Simulation summary

* InGaNAs (R3m), (11-20) surface, 7.6 Å film: r2SCAN IP 5.26 eV
* O4TiW (P2_1/c, #14), (001) facet, film 5.0 angstroms in thickness: optB88-vdW IP 5.19 eV